| formula | space group | system | functional | remark | result | experimental value |
|---|---|---|---|---|---|---|
| SrLaRh2Si2 | P4/nmm | (001) surface | r2SCAN+rVV10 | - | surface formation energy 0.5 J m-2 | - |
| BaY2Ga6 | #191 | - | PBE | - | crystallographic density Dx 5.72 g/cm3; decomposition energy (negative if stable) 15 meV atom⁻¹; cohesive energy per atom 3.48 eV per atom; D(EF) 0.51 per eV per atom | - |
| RbLiZnO2 | #12 | - | r2SCAN | - | heat of formation -1.7 eV per atom | - |
| CsLi2Pt3 | P6/mmm | - | PBE | - | net spin moment 0.0 μB/atom | - |
| NbSnSb | Fmmm | (010) surface | r2SCAN+rVV10 | - | surface formation energy 1.3 J m-2 | - |
| Lu2CdSe4 | #13 | - | r2SCAN+rVV10 | - | crystallographic density Dx 6.93 g/cm3; decomposition energy (negative if stable) 44 meV atom⁻¹; cohesive energy per atom 4.71 eV per atom | Lu2CdSe4 (spinel, Fd-3m): density 6.76 g/cm³ (X-ray density) |
| HfO2: polar orthorhombic HfO2 with 4 C and 1 N added, and 3 O removed, in charge state +1, structure adfe4b | - | - | PBEsol | - | relative energy (starting structure = 0) 0.24 eV | - |
| zinc polonide | #216 | - | r2SCAN+rVV10 | - | net spin moment 0.0 μB/atom | - |
| sodium lanthanum sulfide | #10 | - | r2SCAN | - | heat of formation -2.1 eV per atom | - |
| Si: the Si(001) surface with 3 Ge and 2 H added, and 1 Si removed, structure 680410 | - | - | PBEsol | - | relative energy (starting structure = 0) 0.07 eV | - |
| F–Si(CH2)–O–Si–CH3 dimers at +2% strain | - | - | r2SCAN ΔSCF with a full core hole | - | core-level shift (CLS) of O 1s -0.60 eV; Si 2p XPS shift of the left-hand atom 1.89 eV; Si 2p binding energy shift of the right atom 1.16 eV | - |
| cubic cesium silver indium chloride | - | (111) surface plane | r2SCAN+rVV10 | - | surface formation energy 0.3 J m-2 | - |
| BaIr6B3 | #187 | - | r2SCAN | - | heat of formation -0.1 eV per atom | - |
| H in Rh with 10000 ppm Ti at 150 °C and +0.75 GPa | - | - | PBE with harmonic transition-state theory and trapping | positive pressure is hydrostatic tension | common logarithm of the apparent diffusivity in square meters per second -12.06; log₁₀ of the permeability Φ in mol/(m·s·Pa^0.5) -14.85 | - |
| tantalum carbosulfide | #160 | - | r2SCAN+rVV10 | - | average volume per atom 16 Å³ per atom | - |
| B11 TiAu | - | - | r2SCAN | - | crystallographic density Dx 12.08 g/cm3; decomposition energy (negative if stable) 6 meV atom⁻¹; cohesive energy per atom 4.52 eV per atom; D(EF) 0.51 per eV per atom | - |